[r2SCAN] a-InGaZnO₄, H atom (neighbours In at 1.87 Å (which has 5 O), Ga at 1.87 Å (4 O); nearest O at 2.49 and 2.68 Å) at interstitial H (charge -1; as H on metal; nearest metals Ga at 1.9 Å, In at 1.9 Å, Ga at 3.2 Å, Ga at 3.2 Å and Ga at 3.4 Å) (remark: such values missed their lab check, which had only other elements; a learned potential made the glass; usually not the lowest form at this charge; includes a lasting rearrangement of the glass): ²H NMR quadrupolar coupling parameter C_Q = 0.052 MHz, quadrupole asymmetry parameter η = 0.23
[LAK on r2SCAN geometries] amorphous In-Ga-Zn-O (In:Ga:Zn = 2:1:1), H atom (neighbours In at 1.88 Å (which has 5 O), In at 1.93 Å (4 O); nearest O at 2.52 and 2.66 Å) at interstitial H (charge -1; as H on metal; nearest metals In at 1.9 Å, In at 1.9 Å, In at 2.9 Å, Zn at 3.3 Å and Ga at 3.4 Å) (remark: such values missed their lab check, which had only other elements; a learned potential made the glass; usually not the lowest form at this charge): ²H NMR quadrupolar coupling parameter C_Q = 0.072 MHz, quadrupole asymmetry parameter η = 0.09
[LAK on r2SCAN geometries] amorphous In-Zn-O with In:Zn = 1:5, H atom (neighbours Zn at 1.71 Å (which has 3 O), Zn at 1.75 Å (3 O); nearest O at 2.89 and 2.90 Å) at an O vacancy holding one H (charge +1; as H on metal; the missing O was bonded to 4 Zn; nearest metals Zn at 1.8 Å, Zn at 1.8 Å, Zn at 2.4 Å, Zn at 2.9 Å and Zn at 3.1 Å) (remark: such values missed their lab check, which had only other elements; a learned potential made the glass): ²H NMR quadrupolar coupling parameter C_Q = 0.044 MHz, quadrupole asymmetry parameter η = 0.79
[r2SCAN] amorphous In-Ga-O with In:Ga = 2:1, H atom (neighbours In at 1.77 Å (which has 4 O), In at 1.97 Å (5 O); nearest O at 2.50 and 2.76 Å) at an O vacancy holding one H (charge +1; as H on metal; the missing O was bonded to 2 In and 1 Ga; nearest metals In at 1.9 Å, In at 2.1 Å, Ga at 2.6 Å, Ga at 3.1 Å and Ga at 3.3 Å) (remark: such values missed their lab check, which had only other elements; a learned potential made the glass): ²H NMR quadrupolar coupling parameter C_Q = 0.067 MHz, quadrupole asymmetry parameter η = 0.32
[LAK on r2SCAN geometries] amorphous In-Ga-Zn-O (In:Ga:Zn = 4:2:3), H atom (of a hydroxyl; nearest O at 0.997 and 1.74 Å; its O has In at 2.26 Å (which has 5 O), In at 2.27 Å (6 O), In at 2.31 Å (4 O)) at an O vacancy holding two H (charge +2; as one H on metal and a hydroxyl; the missing O was bonded to 3 In; nearest metals In at 2.0 Å, In at 2.2 Å, In at 2.2 Å, Ga at 3.0 Å and Zn at 3.1 Å) (remark: such values missed their lab check, which had only other elements; a learned potential made the glass): ²H NMR quadrupolar coupling parameter C_Q = 0.199 MHz, quadrupole asymmetry parameter η = 0.08
[r2SCAN] amorphous In-Ga-Zn-O (In:Ga:Zn = 1:1:2), H atom (neighbours Zn at 1.65 Å (which has 3 O), In at 1.90 Å (4 O); nearest O at 2.77 and 2.78 Å) at an O vacancy holding one H (charge +1; as H on metal; the missing O was bonded to 1 In and 3 Zn; nearest metals Zn at 1.8 Å, In at 2.1 Å, Zn at 2.3 Å, Zn at 2.5 Å and Zn at 3.6 Å) (remark: such values missed their lab check, which had only other elements; a learned potential made the glass): ²H NMR quadrupolar coupling parameter C_Q = 0.054 MHz, quadrupole asymmetry parameter η = 0.50
[HSE06 on r2SCAN geometries] amorphous In-Ga-Zn-O (In:Ga:Zn = 10:1:1), H atom (neighbours In at 1.78 Å (which has 5 O), In at 1.98 Å (5 O); nearest O at 2.61 and 2.65 Å) at interstitial H (charge -1; as H on metal; nearest metals In at 1.8 Å, In at 2.0 Å, Ga at 3.2 Å, In at 3.3 Å and Zn at 3.5 Å) (remark: such values missed their lab check, which had only other elements; a learned potential made the glass; usually not the lowest form at this charge): ²H NMR quadrupolar coupling parameter C_Q = 0.071 MHz, quadrupole asymmetry parameter η = 0.19
[r2SCAN] amorphous In-Ga-Zn oxide (In:Ga:Zn = 2:1:2), H atom (neighbours Zn at 1.72 Å (which has 3 O), Zn at 1.72 Å (3 O), In at 2.34 Å (5 O); nearest O at 2.64 and 2.67 Å) at an O vacancy holding one H (charge +1; as H on metal; the missing O was bonded to 2 In and 2 Zn; nearest metals Zn at 1.8 Å, Zn at 1.9 Å, In at 2.2 Å, In at 2.6 Å and Ga at 3.4 Å) (remark: such values missed their lab check, which had only other elements; a learned potential made the glass): ²H NMR quadrupolar coupling parameter C_Q = -0.040 MHz, quadrupole asymmetry parameter η = 0.83
[HSE06 on r2SCAN geometries] amorphous In-Ga-Zn-O (In:Ga:Zn = 1:3:6), H atom (of a hydroxyl; nearest O at 0.966 and 2.34 Å; its O has Ga at 1.93 Å (which has 5 O), Zn at 1.93 Å (4 O)) at interstitial H (charge -1; as a hydroxyl; nearest metals Zn at 2.4 Å, Ga at 2.4 Å, Zn at 2.6 Å, Ga at 2.9 Å and Zn at 3.2 Å) (remark: such values missed their lab check, which had only other elements; a learned potential made the glass; it may ionize in a larger cell; metals trap two of the electrons, and in HSE06 such forms are almost never as stable as charge +1): ²H NMR quadrupolar coupling parameter C_Q = 0.298 MHz, quadrupole asymmetry parameter η = 0.08
[HSE06 on r2SCAN geometries] amorphous In-Ga-Zn oxide (In:Ga:Zn = 1:2:1), H atom (of a hydroxyl; nearest O at 0.985 and 1.76 Å; its O has In at 2.06 Å (which has 6 O), In at 2.17 Å (6 O)) at interstitial H (charge -1; as a hydroxyl; nearest metals In at 2.5 Å, In at 2.6 Å, In at 2.6 Å, Ga at 2.9 Å and In at 3.0 Å) (remark: such values missed their lab check, which had only other elements; a learned potential made the glass; it may ionize in a larger cell; metals trap two of the electrons, and in HSE06 such forms are almost never as stable as charge +1; includes a lasting rearrangement of the glass): ²H NMR quadrupolar coupling parameter C_Q = 0.230 MHz, quadrupole asymmetry parameter η = 0.10
[HSE06 on r2SCAN geometries] amorphous In-Ga-Zn-O (In:Ga:Zn = 3:1:2), H atom (neighbours Zn at 1.78 Å (which has 4 O), In at 1.81 Å (5 O); nearest O at 2.22 and 2.45 Å) at interstitial H (charge -1; as H on metal; nearest metals Zn at 1.8 Å, In at 1.8 Å, Ga at 2.3 Å, Zn at 2.6 Å and In at 3.5 Å) (remark: such values missed their lab check, which had only other elements; a learned potential made the glass; usually not the lowest form at this charge): ²H NMR quadrupolar coupling parameter C_Q = 0.049 MHz, quadrupole asymmetry parameter η = 0.78
[r2SCAN] amorphous In-Ga-Zn oxide (In:Ga:Zn = 3:1:1), H atom (neighbours In at 1.85 Å (which has 4 O), In at 2.04 Å (4 O); nearest O at 2.68 and 2.85 Å) at an O vacancy holding one H (charge +1; as H on metal; the missing O was bonded to 2 In and 1 Zn; nearest metals In at 1.9 Å, In at 2.2 Å, Zn at 3.0 Å, Ga at 3.2 Å and In at 3.7 Å) (remark: such values missed their lab check, which had only other elements; a learned potential made the glass; includes a lasting rearrangement of the glass): ²H NMR quadrupolar coupling parameter C_Q = 0.061 MHz, quadrupole asymmetry parameter η = 0.08
[LAK on r2SCAN geometries] amorphous Ga-Zn oxide (Ga:Zn = 2:1), H atom (neighbours Ga at 1.56 Å (which has 3 O), Ga at 2.13 Å (4 O); nearest O at 2.38 and 2.65 Å) at interstitial H (charge -1; as H on metal; nearest metals Ga at 1.6 Å, Ga at 2.1 Å, Ga at 2.9 Å, Zn at 3.1 Å and Zn at 3.2 Å) (remark: such values missed their lab check, which had only other elements; a learned potential made the glass; usually not the lowest form at this charge; includes a lasting rearrangement of the glass): ²H NMR quadrupolar coupling parameter C_Q = 0.091 MHz, quadrupole asymmetry parameter η = 0.09
[HSE06 on r2SCAN geometries] amorphous In-Ga-Zn-O (In:Ga:Zn = 1:3:2), H atom (of a hydroxyl; nearest O at 0.967 and 2.35 Å; its O has Zn at 2.03 Å (which has 5 O), In at 2.11 Å (6 O), Zn at 2.23 Å (6 O)) at interstitial H (charge +1; as a hydroxyl; nearest metals Zn at 2.4 Å, In at 2.4 Å, Zn at 2.5 Å, Zn at 2.7 Å and Zn at 2.7 Å) (remark: such values missed their lab check, which had only other elements; a learned potential made the glass): ²H NMR quadrupolar coupling parameter C_Q = 0.300 MHz, quadrupole asymmetry parameter η = 0.04
[r2SCAN] amorphous In-Ga-Zn oxide (In:Ga:Zn = 2:2:1), H atom (of a hydroxyl; nearest O at 0.995 and 1.62 Å; its O has Zn at 1.91 Å (which has 4 O), Ga at 1.98 Å (5 O), Zn at 2.46 Å (5 O)) at interstitial H (charge -1; as a hydroxyl; nearest metals Zn at 2.3 Å, Zn at 2.4 Å, Ga at 2.7 Å, Zn at 2.7 Å and Ga at 2.7 Å) (remark: such values missed their lab check, which had only other elements; a learned potential made the glass; the structure isn't a minimum in HSE06; metals trap two of the electrons, and in HSE06 such forms are almost never as stable as charge +1): ²H NMR quadrupolar coupling parameter C_Q = 0.196 MHz, quadrupole asymmetry parameter η = 0.07
[HSE06 on r2SCAN geometries] amorphous In-Zn-O with In:Zn = 2:1, H atom (neighbours Zn at 1.66 Å (which has 3 O), In at 1.96 Å (4 O); nearest O at 2.45 and 2.47 Å) at interstitial H (charge -1; as H on metal; nearest metals Zn at 1.7 Å, In at 2.0 Å, Zn at 2.7 Å, In at 2.8 Å and In at 3.2 Å) (remark: such values missed their lab check, which had only other elements; a learned potential made the glass; usually not the lowest form at this charge): ²H NMR quadrupolar coupling parameter C_Q = 0.055 MHz, quadrupole asymmetry parameter η = 0.45
[LAK on r2SCAN geometries] amorphous In-Zn oxide (In:Zn = 1:1), H atom (neighbours In at 1.81 Å (which has 5 O), In at 2.22 Å (4 O), In at 2.36 Å (4 O); nearest O at 2.42 and 2.84 Å; H at 2.25 Å) at an O vacancy holding two H (charge 0; as two H on metals; the missing O was bonded to 4 In; nearest metals In at 2.1 Å, In at 2.2 Å, In at 2.2 Å, In at 2.3 Å and Zn at 3.5 Å) (remark: such values missed their lab check, which had only other elements; a learned potential made the glass): ²H NMR quadrupolar coupling parameter C_Q = 0.058 MHz, quadrupole asymmetry parameter η = 0.26